First-principles data

When cubic CoPd$_3$Ni$_2$ (Fd$\bar{3}$m) is calculated with PBE, the a-axis length is 10.84 Å.